1. diamond cubic Si (Fd-3m), interstitial N next to interstitial O, net spin 0 μB at charge +1 and 1 μB at charge 0: DD-r²SCAN (remark: one charge is never the lowest (negative U); from an extrapolated curve; such values missed their lab check) relaxation energy (charge 0, from the geometry of charge +1) 0.39 eV
2. alpha-quartz SiO2, Va_O-C_Si complex, net spin 0 μB at charge +2 and 1 μB at charge +1, in a metastable form at charge +2: DD-r²SCAN (remark: one charge is never the lowest (negative U); such values missed their lab check) relaxation energy (charge +2, from the geometry of charge +1) 2.45 eV, relaxation energy (charge +1, from the geometry of charge +2) 3.02 eV
3. ordered Hf0.5Zr0.5O2 (#7), point defect N_O, on the O site with 2 Hf + 1 Zr neighbours at a mean 2.11 Å, net spin 1 μB at charge +2 and 0 μB at charge +1, in a metastable form at charge +1: DFT-HSE06 (remark: such values missed their lab check) relaxation energy (charge +2, from the geometry of charge +1) 1.26 eV, Huang Rhys factor (charge +2, from the geometry of charge +1) 30, effective phonon energy (charge +2, along the +2/+1 configuration coordinate) 36 meV, relaxation energy (charge +1, from the geometry of charge +2) 1.22 eV, Huang Rhys factor (charge +1, from the geometry of charge +2) 33, effective phonon energy (charge +1, along the +2/+1 configuration coordinate) 32 meV
4. beta-Ga2O3 (#12), Va_Ga-S_O complex, on the Ga site with 4 O neighbours at a mean 1.84 Å and the O site with 3 Ga neighbours at a mean 1.87 Å, net spin 1 μB at charge 0 and 0 μB at charge -1: DD-r²SCAN (remark: the same atoms are lower as another defect; such values missed their lab check) relaxation energy (charge 0, from the geometry of charge -1) 1.28 eV, Huang Rhys factor (charge 0, from the geometry of charge -1) 41, effective phonon energy (charge 0, along the 0/-1 configuration coordinate) 26 meV, relaxation energy (charge -1, from the geometry of charge 0) 1.40 eV, Huang Rhys factor (charge -1, from the geometry of charge 0) 42, effective phonon energy (charge -1, along the 0/-1 configuration coordinate) 29 meV